Relaxed structures from a DFT study of these cases:
- N on Si's site with added H near the interface of Si3N4 on Si(001)
- N on Si's site near the interface of Si3N4 on Si(001)

They can include metastable forms and reference structures, such as a clean host or a free molecule. Learned potentials proposed many of the starting structures, and made any amorphous part.

A periodic cell (H19N73Si162, charge +2), relaxed in r2SCAN:
254
Lattice="11.5491 0 0 0 11.5491 0 0.5542 0.4135 28.1478" pbc="T T T"
N 6.841 3.542 0.025
N 11.38 5.059 0.125
Si 6.556 8.966 0.052
N 6.544 10.652 0.134
H 0.053 6.035 0.284
N 4.021 3.964 0.463
N 4.144 0.247 0.583
Si 9.703 0.457 0.815
Si 9.901 4.567 0.996
Si 9.72 8.47 0.954
Si 2.468 3.48 1.154
Si 5.622 3.802 1.212
Si 2.538 11.527 1.244
Si 2.819 7.708 1.329
Si 5.63 11.418 1.421
Si 5.214 7.823 1.549
Si 9.963 2.361 2.231
Si 2.123 5.653 2.359
Si 9.761 6.389 2.397
Si 5.884 5.795 2.519
Si 9.634 10.18 2.497
Si 5.989 1.912 2.577
Si 2.169 9.617 2.574
Si 2.271 1.806 2.709
Si 5.714 9.662 2.934
Si 8.035 2.121 3.731
Si 0.183 6.017 3.712
Si 0.205 2.108 3.793
Si 7.872 6.011 3.789
Si 0.107 9.829 3.771
Si 3.971 5.732 3.902
Si 7.825 9.789 3.961
Si 4.153 1.89 4.063
Si 3.842 9.679 4.23
Si 7.942 4.03 5.129
Si 0.2 4.061 5.115
Si 0.183 0.169 5.187
Si 7.905 0.213 5.224
Si 0.179 7.871 5.16
Si 4.064 3.881 5.314
Si 3.962 7.642 5.343
Si 7.852 7.828 5.273
Si 4.018 11.617 5.493
Si 9.852 3.979 6.515
Si 9.83 0.099 6.588
Si 2.081 3.956 6.571
Si 6.04 3.957 6.581
Si 5.939 7.748 6.648
Si 2.033 7.765 6.637
Si 9.823 7.778 6.569
Si 2.027 0.126 6.687
Si 6.027 0.105 6.683
Si 9.85 2.06 7.902
Si 9.844 5.85 7.946
Si 2.066 2.069 7.986
Si 6.004 2.058 7.982
Si 2.079 5.84 7.984
Si 5.992 5.828 8.023
Si 2.089 9.691 7.981
Si 5.991 9.681 7.992
Si 9.831 9.691 7.952
Si 4.036 2.043 9.293
Si 7.954 2.03 9.291
Si 11.717 2.041 9.346
Si 4.01 5.813 9.345
Si 7.918 9.648 9.343
Si 4.036 9.682 9.318
Si 0.188 5.801 9.36
Si 7.953 5.798 9.353
Si 0.192 9.653 9.354
Si 4.051 11.638 10.609
Si 7.944 11.64 10.606
Si 11.752 11.622 10.636
Si 4.004 3.9 10.742
Si 7.952 3.88 10.746
Si 0.216 7.71 10.734
Si 4.066 7.745 10.702
Si 7.933 7.71 10.717
Si 11.743 3.917 10.772
Si 6 11.666 11.911
Si 5.971 3.89 12.034
Si 2.135 11.648 11.973
Si 9.849 11.581 11.986
Si 2.15 7.658 12.104
Si 5.996 7.679 12.066
Si 9.857 7.65 12.103
Si 2.095 3.832 12.178
Si 9.866 3.837 12.165
Si 6.134 9.729 13.194
Si 2.213 9.729 13.293
Si 9.86 9.669 13.348
Si 5.895 1.967 13.364
Si 9.895 1.84 13.46
Si 2.075 1.853 13.546
Si 5.981 5.734 13.491
Si 9.797 5.76 13.539
Si 2.191 5.754 13.563
Si 4.227 9.847 14.465
Si 7.862 1.888 14.585
Si 0.287 9.483 14.562
Si 7.953 9.655 14.692
Si 11.76 5.699 14.844
Si 4.021 2.021 14.86
Si 7.855 5.718 14.928
Si 11.73 1.647 15.012
Si 4.13 5.649 15.006
Si 4.479 7.949 15.718
Si 8.053 11.61 15.99
Si 7.861 3.634 16.108
Si 11.695 3.71 16.121
Si 11.81 7.728 16.106
Si 7.895 7.771 16.125
Si 4.215 11.587 16.055
N 11.617 0.431 16.41
Si 3.975 3.677 16.626
Si 2.543 7.784 16.805
H 9.825 9.708 17.058
N 2.861 11.222 17.119
Si 9.97 0.657 17.242
Si 9.791 3.144 17.338
Si 9.822 8.231 17.34
Si 6.041 8.413 17.447
Si 6.188 11.6 17.412
Si 1.341 0.262 17.704
Si 6.157 3.149 17.677
Si 1.723 3.402 17.81
H 3.222 10.604 17.845
N 6.06 10.013 18.182
N 2.911 7.372 18.378
N 6.299 1.479 18.484
N 1.381 1.805 18.544
H 6.415 6.471 18.684
N 5.78 7.268 18.709
H 11.787 7.5 18.65
N 9.755 4.041 18.893
N 6.601 4.314 18.95
N 1.262 4.669 18.971
H 6.662 9.947 19.014
N 3.975 5.137 19.44
Si 4.285 6.828 19.392
Si 1.501 7.6 19.366
Si 9.911 11.162 19.463
N 11.073 9.845 19.638
Si 8.179 4.087 19.699
Si 9.744 8.723 19.666
Si 11.267 4.35 19.792
Si 1.123 10.422 19.774
N 8.655 10.102 20.079
Si 0.648 1.483 20.151
Si 6.393 1.693 20.25
Si 5.309 4.308 20.201
N 2.027 9.054 20.16
N 10.552 0.906 20.333
Si 2.391 5.102 20.267
H 9.894 1.654 20.542
N 7.789 2.645 20.648
N 5.062 2.715 20.691
N 0.41 3.041 20.698
N 1.738 6.641 20.711
H 3.969 10.455 20.885
N 1.49 11.681 20.928
N 9.16 7.789 20.993
N 8.338 5.082 21.103
N 4.196 7.282 21.128
H 5.996 8.613 21.209
N 10.915 5.194 21.289
Si 2.664 8.006 21.402
N 5.968 0.604 21.545
H 6.497 5.767 21.626
Si 8.259 9.261 21.61
N 5.704 5.138 21.665
Si 9.522 6.208 21.705
N 2.977 4.547 21.805
N 6.543 9.278 21.754
N 3.931 10.507 21.905
Si 8.25 3.631 22.029
Si 11.195 3.608 22.091
Si 4.86 1.85 22.186
Si 4.236 5.809 22.211
Si 5.648 10.633 22.337
Si 2.607 11.602 22.292
N 3.142 1.696 22.377
N 9.748 2.859 22.41
H 11.492 8.922 22.523
Si 2.464 3.228 22.83
H 10.998 11.645 22.816
N 11.247 8.049 22.979
N 2.345 8.273 22.985
N 0.787 3.137 23.232
N 8.923 9.599 23.215
N 9.255 6.468 23.433
N 7.944 3.86 23.736
N 5.415 2.087 23.834
Si 1.084 7.529 23.822
Si 9.781 8.138 23.822
N 2.085 10.954 23.847
N 10.863 11.573 23.825
N 8.196 1.004 23.872
Si 9.075 2.475 23.935
N 4.182 6.056 23.915
N 6.023 10.88 24.033
N 1.345 5.893 24.055
Si 9.197 11.134 24.184
H 4.381 7.968 24.251
Si 2.638 9.348 24.288
N 3.067 3.627 24.36
Si 6.565 0.937 24.472
H 0.569 5.411 24.505
Si 8.356 5.378 24.504
N 4.264 8.893 24.657
Si 2.791 5.297 24.754
Si 0.762 11.615 24.801
Si 11.965 2.822 24.855
N 7.012 6.359 24.895
Si 5.458 5.714 25.022
N 10.259 2.578 25.086
Si 4.431 2.862 25.074
N 1.375 8.507 25.241
Si 5.523 9.812 25.302
N 10.08 8.449 25.534
N 1.26 1.558 25.555
N 5.205 4.208 25.785
N 11.927 4.173 25.901
N 8.782 10.876 25.857
N 9.089 4.942 26.028
N 6.558 1.056 26.214
Si 11.653 9.076 26.233
N 11.866 10.759 26.157
N 3.9 1.788 26.321
Si 10.292 3.792 26.262
N 6.962 8.878 26.293
Si 8.803 9.263 26.352
N 2.783 5.402 26.497
Si 6.743 7.119 26.462
N 4.715 10.625 26.531
N 5.158 6.583 26.578
Si 7.983 0.418 27.047
Si 5.01 0.682 27.008
Si 2.282 1.763 26.958
H 4.004 10.089 27.011
Si 4.415 5.118 27.078
Si 1.395 4.629 27.175
H 10.25 3.292 27.636
Si 8.553 5.112 27.699
N 7.753 6.609 27.712
Si 11.99 11.09 27.837
N 9.028 1.341 27.921
N 2.032 3.227 27.948
H 2.983 8.29 28.047
N 11.606 9.249 28.009
N 2.023 11.915 28.003
H 7.747 2.992 28.119
H 8.36 7.333 28.087
N 8.84 9.019 28.059

A periodic cell (H19N73Si162), relaxed in r2SCAN:
254
Lattice="11.5491 0 0 0 11.5491 0 0.5542 0.4135 28.1478" pbc="T T T"
N 6.84 3.541 0.019
N 11.375 5.062 0.121
Si 6.557 8.964 0.055
N 6.54 10.65 0.129
H 0.064 6.028 0.309
N 4.02 3.961 0.459
N 4.141 0.245 0.578
Si 9.701 0.453 0.818
Si 9.898 4.564 0.998
Si 9.723 8.466 0.955
Si 2.467 3.478 1.155
Si 5.623 3.797 1.211
Si 2.535 11.523 1.241
Si 2.821 7.7 1.329
Si 5.627 11.413 1.419
Si 5.217 7.814 1.549
Si 9.966 2.351 2.229
Si 2.126 5.646 2.364
Si 9.764 6.381 2.4
Si 5.886 5.785 2.522
Si 9.638 10.172 2.498
Si 5.99 1.903 2.573
Si 2.171 9.61 2.572
Si 2.269 1.796 2.702
Si 5.716 9.655 2.931
Si 8.04 2.101 3.724
Si 0.184 6.002 3.717
Si 0.205 2.092 3.793
Si 7.876 5.992 3.792
Si 0.111 9.814 3.776
Si 3.973 5.714 3.905
Si 7.829 9.773 3.961
Si 4.15 1.868 4.055
Si 3.846 9.661 4.23
Si 0.203 4.038 5.118
Si 7.949 4.001 5.121
Si 0.187 0.151 5.193
Si 7.909 0.195 5.226
Si 0.184 7.853 5.168
Si 4.065 3.852 5.307
Si 3.967 7.625 5.346
Si 7.858 7.81 5.273
Si 4.02 11.598 5.492
Si 9.853 3.953 6.517
Si 2.085 3.93 6.573
Si 6.045 3.914 6.559
Si 2.04 7.742 6.645
Si 5.947 7.719 6.648
Si 9.826 7.755 6.576
Si 9.833 11.626 6.594
Si 2.033 0.104 6.693
Si 6.03 11.629 6.684
Si 9.855 2.035 7.912
Si 9.848 5.819 7.948
Si 2.07 2.044 7.996
Si 6.009 2.03 7.986
Si 2.088 5.808 7.986
Si 6.006 5.772 7.988
Si 2.092 9.668 7.99
Si 5.997 9.655 7.992
Si 9.836 9.668 7.96
Si 4.043 2.012 9.304
Si 7.958 1.997 9.304
Si 4.046 5.768 9.316
Si 7.941 5.759 9.338
Si 7.919 9.616 9.348
Si 4.045 9.65 9.322
Si 11.721 2.007 9.361
Si 0.193 5.774 9.36
Si 0.195 9.624 9.369
Si 4.049 11.606 10.622
Si 7.957 11.607 10.622
Si 4.008 3.873 10.748
Si 0.219 7.669 10.736
Si 4.085 7.683 10.664
Si 7.936 7.66 10.701
Si 11.755 11.592 10.66
Si 7.965 3.852 10.754
Si 11.748 3.89 10.779
Si 6.005 11.636 11.919
Si 5.978 3.871 12.041
Si 9.849 11.509 12.017
Si 2.143 11.573 11.999
Si 2.195 7.623 12.054
Si 9.835 7.63 12.088
Si 6 7.669 12.053
Si 2.097 3.801 12.195
Si 9.877 3.803 12.186
Si 6.135 9.709 13.221
Si 2.15 9.607 13.265
Si 5.906 1.947 13.371
Si 9.956 9.577 13.359
Si 9.919 1.791 13.472
Si 5.982 5.732 13.485
Si 9.817 5.744 13.537
Si 2.059 1.808 13.555
Si 2.173 5.742 13.554
Si 4.172 9.835 14.426
Si 7.879 1.881 14.593
Si 8.009 9.653 14.662
Si 0.321 9.821 14.683
Si 4.015 2.008 14.854
Si 7.862 5.736 14.915
Si 11.762 5.739 14.89
Si 4.121 5.663 14.988
Si 11.736 1.574 15.056
Si 4.46 7.964 15.719
Si 11.813 7.858 15.993
Si 4.197 11.568 16.043
Si 8.083 11.604 15.999
Si 7.852 3.656 16.094
Si 11.694 3.692 16.106
Si 7.905 7.787 16.128
N 11.599 0.592 16.599
Si 3.966 3.688 16.603
Si 2.51 7.805 16.785
H 9.795 9.734 17.099
N 2.865 11.264 17.156
Si 9.946 0.733 17.313
Si 9.773 3.19 17.339
Si 9.85 8.246 17.319
Si 6.039 8.419 17.423
Si 6.188 11.601 17.385
Si 6.146 3.161 17.658
Si 1.358 0.321 17.766
Si 1.718 3.42 17.816
H 3.231 10.647 17.88
N 6.061 10.019 18.173
N 2.898 7.401 18.372
N 6.288 1.489 18.475
N 1.47 1.849 18.631
H 6.403 6.484 18.68
N 5.771 7.285 18.707
H 11.772 7.547 18.655
N 9.743 4.092 18.901
N 6.589 4.328 18.946
N 1.249 4.701 18.973
H 6.698 9.955 18.978
N 3.962 5.159 19.445
Si 4.27 6.852 19.372
Si 1.494 7.634 19.356
Si 9.906 11.198 19.485
Si 9.744 8.744 19.648
Si 8.167 4.115 19.692
N 11.067 9.88 19.662
Si 11.258 4.384 19.79
Si 1.117 10.457 19.791
N 8.652 10.127 20.094
Si 0.67 1.514 20.181
Si 6.387 1.71 20.23
Si 5.298 4.326 20.189
N 2.023 9.082 20.173
Si 2.376 5.128 20.261
N 10.569 0.932 20.369
H 9.913 1.699 20.505
N 7.782 2.667 20.645
N 5.057 2.732 20.69
N 11.947 3.078 20.708
N 1.727 6.668 20.707
H 3.951 10.45 20.903
N 9.161 7.814 20.997
N 1.478 11.698 20.977
N 8.321 5.105 21.108
N 4.187 7.299 21.126
H 6.009 8.654 21.174
N 10.903 5.224 21.297
Si 2.654 8.02 21.396
N 5.969 0.624 21.542
H 6.483 5.782 21.617
Si 8.264 9.28 21.603
N 5.694 5.148 21.664
Si 9.508 6.232 21.698
N 2.962 4.571 21.806
N 6.544 9.29 21.765
N 3.934 10.527 21.922
Si 8.238 3.651 22.023
Si 11.185 3.642 22.094
Si 4.861 1.867 22.179
Si 4.227 5.829 22.2
Si 5.653 10.652 22.331
Si 2.608 11.62 22.307
N 3.144 1.716 22.388
N 9.74 2.89 22.415
H 11.486 8.92 22.496
Si 2.457 3.248 22.824
H 10.998 11.667 22.816
N 11.246 8.065 22.986
N 2.345 8.286 22.986
N 0.78 3.157 23.233
N 8.919 9.613 23.221
N 9.246 6.485 23.434
N 7.93 3.874 23.738
N 5.415 2.098 23.834
Si 1.084 7.546 23.821
Si 9.776 8.153 23.818
N 10.863 11.585 23.825
N 8.196 1.017 23.876
Si 9.067 2.494 23.931
N 4.178 6.068 23.912
N 2.093 10.968 23.867
N 6.026 10.893 24.031
N 1.34 5.91 24.064
H 4.387 7.981 24.236
Si 9.197 11.145 24.182
Si 2.642 9.358 24.289
N 3.061 3.639 24.36
Si 6.564 0.95 24.471
H 0.563 5.428 24.511
Si 8.351 5.391 24.499
N 4.266 8.898 24.66
Si 2.788 5.309 24.752
Si 0.759 11.623 24.804
Si 11.96 2.832 24.852
N 7.005 6.366 24.897
Si 5.451 5.722 25.018
N 10.254 2.588 25.084
Si 4.425 2.871 25.069
N 1.378 8.518 25.245
Si 5.526 9.821 25.296
N 10.079 8.455 25.534
N 1.252 1.568 25.557
N 5.2 4.216 25.783
N 11.923 4.179 25.904
N 8.778 10.882 25.855
N 9.087 4.952 26.024
N 6.557 1.064 26.215
Si 11.651 9.083 26.232
N 11.855 10.767 26.157
N 3.897 1.794 26.317
Si 10.287 3.8 26.26
N 6.963 8.881 26.29
Si 8.801 9.268 26.351
N 2.781 5.408 26.498
Si 6.739 7.124 26.462
N 4.714 10.632 26.524
N 5.154 6.588 26.579
Si 7.98 0.42 27.047
Si 5.008 0.688 27.005
Si 2.278 1.766 26.956
H 4.014 10.09 27.012
Si 4.413 5.122 27.079
Si 1.393 4.633 27.175
H 10.239 3.291 27.629
Si 8.552 5.115 27.698
N 7.751 6.611 27.709
Si 11.985 11.093 27.838
N 9.027 1.339 27.922
N 2.03 3.23 27.944
H 2.989 8.279 28.046
N 11.606 9.251 28.006
N 2.021 11.914 27.996
H 7.75 2.993 28.115
H 8.358 7.334 28.086
N 8.841 9.02 28.057

A periodic cell (H19N73Si162), relaxed in r2SCAN:
254
Lattice="11.5491 0 0 0 11.5491 0 0.5542 0.4135 28.1478" pbc="T T T"
N 6.838 3.538 0.013
N 11.376 5.055 0.101
Si 6.554 8.962 0.051
N 6.536 10.649 0.122
H 0.066 6.02 0.292
N 4.021 3.961 0.449
N 4.14 0.246 0.57
Si 9.697 0.45 0.824
Si 9.902 4.556 0.985
Si 9.717 8.463 0.96
Si 2.466 3.48 1.145
Si 5.623 3.798 1.206
Si 2.534 11.527 1.238
Si 2.82 7.708 1.333
Si 5.626 11.415 1.415
Si 5.216 7.817 1.548
Si 9.964 2.352 2.231
Si 2.124 5.65 2.358
Si 9.762 6.375 2.39
Si 5.886 5.787 2.518
Si 9.633 10.169 2.506
Si 5.988 1.906 2.572
Si 2.171 9.618 2.581
Si 2.268 1.802 2.7
Si 5.715 9.659 2.932
Si 8.035 2.109 3.73
Si 0.182 6.006 3.713
Si 0.205 2.097 3.795
Si 7.876 5.997 3.788
Si 0.108 9.819 3.787
Si 3.971 5.719 3.9
Si 7.824 9.779 3.974
Si 4.149 1.876 4.057
Si 3.849 9.668 4.24
Si 0.201 4.047 5.118
Si 7.946 4.014 5.126
Si 0.183 0.161 5.202
Si 7.905 0.205 5.237
Si 0.179 7.852 5.174
Si 4.062 3.864 5.307
Si 7.855 7.808 5.279
Si 3.966 7.625 5.351
Si 4.022 11.609 5.501
Si 9.853 3.965 6.52
Si 2.083 3.942 6.574
Si 6.039 3.939 6.565
Si 9.82 7.753 6.589
Si 9.829 11.641 6.607
Si 2.033 0.116 6.702
Si 6.029 0.101 6.704
Si 2.038 7.742 6.651
Si 5.944 7.713 6.66
Si 9.852 2.058 7.924
Si 2.068 2.063 8.002
Si 6.007 2.067 7.997
Si 2.084 5.811 8.001
Si 5.998 5.775 8.029
Si 9.843 5.817 7.971
Si 2.092 9.673 7.989
Si 5.995 9.656 7.989
Si 9.833 9.674 7.963
Si 7.954 2.048 9.318
Si 4.04 2.052 9.313
Si 7.913 9.618 9.347
Si 4.046 9.656 9.32
Si 11.722 2.031 9.369
Si 7.943 5.744 9.382
Si 0.192 5.772 9.382
Si 4.027 5.772 9.357
Si 0.195 9.63 9.366
Si 4.064 11.629 10.59
Si 7.928 11.635 10.578
Si 11.757 11.605 10.643
Si 0.222 7.679 10.74
Si 4.075 7.703 10.69
Si 7.938 7.663 10.715
Si 3.98 3.882 10.81
Si 11.749 3.896 10.819
Si 7.967 3.854 10.852
Si 9.813 11.552 11.948
Si 6.003 11.662 11.907
Si 2.167 11.624 11.955
Si 5.943 3.876 12.117
Si 2.18 7.63 12.085
Si 9.845 7.611 12.097
Si 6.004 7.668 12.064
Si 2.064 3.815 12.284
Si 9.922 3.817 12.284
Si 2.207 9.668 13.213
Si 6.168 9.726 13.182
Si 9.887 9.618 13.264
Si 5.851 1.918 13.425
Si 9.94 1.744 13.507
Si 5.963 5.763 13.541
Si 2.002 1.775 13.604
Si 2.149 5.784 13.63
Si 9.895 5.789 13.636
Si 4.234 9.795 14.395
Si 11.832 9.956 14.502
Si 7.869 1.887 14.578
Si 8.006 9.673 14.656
Si 11.723 0.846 14.938
Si 3.939 1.885 14.948
Si 7.882 5.758 14.922
Si 4.097 5.738 15.046
Si 11.82 5.915 15.078
Si 4.347 8.008 15.805
Si 11.711 3.64 15.966
Si 8.025 11.625 15.99
Si 7.878 3.662 16.077
Si 7.918 7.806 16.123
Si 0.382 8.202 16.135
Si 4.091 11.374 16.134
Si 3.988 3.693 16.561
N 11.574 0.489 16.746
Si 2.6 8.805 17.038
N 2.699 10.681 17.086
H 9.589 9.837 17.209
Si 9.885 0.744 17.342
Si 9.829 3.207 17.288
Si 9.843 8.355 17.313
Si 6.049 8.442 17.422
Si 6.133 11.577 17.406
Si 6.161 3.168 17.631
Si 1.75 3.477 17.668
Si 1.36 11.58 17.783
N 6.132 10.019 18.21
N 2.971 7.687 18.392
N 6.269 1.493 18.457
N 1.71 1.706 18.598
H 6.398 6.489 18.662
N 5.808 7.317 18.721
H 11.781 7.492 18.65
N 9.763 4.088 18.87
N 6.609 4.335 18.916
N 1.296 4.644 18.932
H 2.64 1.655 19.038
H 6.826 9.958 18.967
Si 4.266 6.952 19.343
Si 1.521 7.653 19.318
N 3.989 5.228 19.395
Si 9.824 11.181 19.477
Si 9.697 8.731 19.648
Si 8.186 4.114 19.661
Si 11.283 4.376 19.737
N 10.997 9.889 19.693
Si 1.045 10.415 19.873
Si 5.311 4.365 20.145
N 8.592 10.114 20.115
Si 0.627 1.453 20.226
Si 6.382 1.721 20.204
Si 2.425 5.12 20.204
N 10.535 0.938 20.312
N 1.893 9.057 20.302
H 9.901 1.731 20.39
N 7.79 2.66 20.612
N 0.415 3.044 20.646
N 1.749 6.63 20.639
N 5.053 2.758 20.657
H 3.918 10.394 20.915
N 9.147 7.799 21.005
N 1.444 11.689 21.021
N 8.344 5.092 21.084
N 4.184 7.317 21.135
H 5.99 8.662 21.172
N 10.927 5.201 21.258
Si 2.621 7.966 21.412
N 5.96 0.634 21.517
N 5.714 5.165 21.631
H 6.493 5.811 21.579
Si 8.239 9.259 21.622
Si 9.525 6.215 21.684
N 2.989 4.563 21.765
N 6.522 9.275 21.79
N 3.929 10.531 21.927
Si 8.251 3.639 21.993
Si 11.199 3.623 22.047
Si 4.868 1.883 22.155
Si 4.247 5.84 22.175
Si 5.647 10.659 22.321
Si 2.617 11.615 22.33
N 3.15 1.715 22.356
N 9.755 2.872 22.38
H 11.496 8.895 22.486
Si 2.472 3.255 22.794
H 11.009 11.61 22.816
N 11.249 8.049 22.988
N 2.35 8.243 23.008
N 0.792 3.146 23.192
N 8.913 9.593 23.229
N 9.262 6.462 23.424
N 7.946 3.857 23.709
N 5.417 2.1 23.815
Si 1.078 7.529 23.839
Si 9.778 8.136 23.818
N 10.864 11.559 23.823
N 8.201 1.006 23.861
Si 9.082 2.479 23.9
N 4.19 6.052 23.894
N 2.095 10.952 23.875
N 6.021 10.9 24.022
N 1.341 5.892 24.055
H 4.403 7.982 24.217
Si 9.193 11.13 24.181
N 3.061 3.631 24.339
Si 2.644 9.335 24.292
Si 6.567 0.952 24.459
H 0.574 5.4 24.509
Si 8.359 5.37 24.483
Si 2.798 5.302 24.735
N 4.272 8.888 24.66
Si 11.975 2.827 24.82
Si 0.757 11.61 24.807
N 7.016 6.351 24.883
N 10.269 2.578 25.05
Si 5.46 5.712 25.004
Si 4.426 2.865 25.054
N 1.375 8.507 25.257
Si 5.529 9.821 25.286
N 1.257 1.562 25.539
N 10.079 8.446 25.535
N 5.203 4.206 25.77
N 11.931 4.168 25.881
N 8.777 10.877 25.853
N 9.087 4.924 26.011
N 6.56 1.066 26.205
Si 10.296 3.779 26.24
Si 11.648 9.078 26.24
N 11.851 10.763 26.163
N 3.897 1.789 26.303
N 6.965 8.875 26.281
Si 8.8 9.262 26.349
Si 6.747 7.115 26.447
N 2.787 5.4 26.481
N 4.718 10.63 26.515
N 5.163 6.578 26.564
Si 2.279 1.762 26.945
Si 7.98 0.417 27.043
Si 5.01 0.687 26.996
H 4.028 10.084 27.014
Si 4.418 5.115 27.066
Si 1.397 4.627 27.156
H 10.262 3.271 27.61
Si 8.557 5.101 27.683
N 7.764 6.603 27.69
Si 11.984 11.091 27.844
N 9.028 1.334 27.919
N 2.033 3.226 27.932
H 2.988 8.294 28.049
N 11.603 9.249 28.013
N 2.02 11.915 27.992
H 7.745 2.988 28.112
H 8.363 7.326 28.078
N 8.838 9.019 28.056
